Calculated properties

monoclinic bismuth niobium oxide BiNbO4 (C2/c)
functional: r²SCAN+D4
enthalpy of formation: -2.34 eV per atom

orthorhombic HfTiTc intermetallic (Cmcm)
functional: r²SCAN
enthalpy of formation: -0.42 eV per atom

cubic ruthenium phosphide RuP3 (Im-3)
functional: r²SCAN
enthalpy of formation: -0.43 eV per atom

tetragonal MnBaSbF (P4/nmm)
functional: r²SCAN+rVV10
enthalpy of formation: -2.10 eV per atom

half-Heusler NiTiSb
functional: r²SCAN
enthalpy of formation: -0.56 eV per atom

monoclinic lanthanum selenide LaSe2 (P21/c)
functional: r²SCAN
enthalpy of formation: -2.02 eV per atom

LiRhCu (P3m1)
functional: PBE
enthalpy of formation: -0.07 eV per atom

tetragonal sodium thallium iodide NaTlI (P4/nmm)
functional: r²SCAN+rVV10
enthalpy of formation: -0.79 eV per atom

orthorhombic lithium protactinium silver silicide Li4PaAgSi3 (Pmm2)
functional: r²SCAN
enthalpy of formation: -0.29 eV per atom

triclinic thallium indium chloride Tl3In2Cl7 (P1)
functional: optB86b-vdW
enthalpy of formation: -1.15 eV per atom

TiGeO4 (P21/c)
functional: r²SCAN
enthalpy of formation: -2.53 eV per atom

monoclinic sodium copper sulfide Na3Cu4S4 (P2/m)
functional: r²SCAN+rVV10
enthalpy of formation: -0.74 eV per atom

tetragonal SrLi2GeO4 (I-42m)
functional: HSE06
enthalpy of formation: -2.31 eV per atom

Mo2H3 (P-3m1)
functional: r²SCAN
enthalpy of formation: 0.00 eV per atom

ScZr2CTe (Cmcm)
functional: r²SCAN
enthalpy of formation: -0.91 eV per atom

Sr4ON2 (C2/m)
functional: r²SCAN+rVV10
enthalpy of formation: -1.32 eV per atom